{"compound": "O-deficient site (V_O) with 2 H added, close to the a-Al2O3/a-SiO2 interface", "system": "at a depth of 2.6 Å in amorphous Al2O3 from interface 1", "method": "r2SCAN", "remark": "one site in one model; the passivant doesn't stay bonded at the defect; includes a wider rearrangement of the stack; an unsure charge correction; the same calculation in HSE06 missed its lab check", "E(+4/+2) − EV, with EV of amorphous Al2O3 [eV]": 0.80}
{"compound": "N substituting for O near the a-Al2O3/a-InGa3Zn2O8 interface", "system": "distance to interface 1 = 1.2 Å, in a-Al2O3, nearest neighbors 2 × Al, 1 × Ga", "method": "HSE06", "remark": "one site in one model; includes a wider rearrangement of the stack; not converged with the cell's size; an unsure charge correction; this method missed its lab check", "E(+4/+1) − EV, with EV of amorphous Al2O3 [eV]": 1.22, "energy from the +4/+1 transition level up to the amorphous Al2O3 CBM [eV]": 4.22}
{"compound": "N substituting for O near the a-Al2O3/a-InGaZnO4 interface", "system": "3-coordinated site (all Al) in amorphous Al2O3, 1.4 Å away from interface 2", "method": "HSE06", "remark": "one site in one model; includes a wider rearrangement of the stack; not converged with the cell's size; an unsure charge correction; this method missed its lab check", "E(+4/0) − EV, with EV of amorphous Al2O3 [eV]": 1.55, "energy from the +4/0 transition level up to the amorphous Al2O3 CBM [eV]": 3.88}
{"compound": "interstitial O near the interface of orthorhombic Hf0.5Zr0.5O2(100) on amorphous Al2O3", "system": "0.6 Å into the orthorhombic Hf0.5Zr0.5O2 from interface 1, bonded to 1 Al + 1 Hf + 1 O + 1 Zr at charge +2, bonded to 1 Al + 1 Hf + 1 Zr at charge -2", "method": "HSE06", "remark": "one site in one model; the defect moves or rebonds away from this site; this method missed its lab check", "E(0/-2) − EV, with EV of amorphous Al2O3 [eV]": 2.15, "energy from the 0/-2 transition level up to the amorphous Al2O3 CBM [eV]": 3.29}
{"compound": "In substituting for P near the interface between Al2O3 and In-terminated InP(001)", "system": "7.8 Å into the InP from interface 2, the lower cation-terminated (001) face of InP against Al2O3, at a site bonded to 4 In", "method": "HSE06", "remark": "one site in one model; this method missed its lab check", "E(+1/0) − EV, with EV of amorphous Al2O3 [eV]": 1.83, "energy from the +1/0 transition level up to the amorphous Al2O3 CBM [eV]": 3.61, "0/-1 CTL relative to the InP VBM [eV]": 0.94, "depth of the (0/-1) level below the InP conduction band minimum [eV]": 0.38, "E(0/-1) − EV, with EV of amorphous Al2O3 [eV]": 2.18, "energy from the 0/-1 transition level up to the amorphous Al2O3 CBM [eV]": 3.26}